1. amorphous InGaZnO4 (cooled at 3 K/ps), O atom (bonded to 1 In, 1 Ga and 1 Zn at 1.83 to 2.10 Å) (the lower in coupling of 2 such), defect-free, quenched sample 1: DFT-r2SCAN (remark: such values missed their lab check; a learned potential made the glass) oxygen-17 quadrupolar coupling C_Q 4.70 MHz, quadrupolar asymmetry 0.80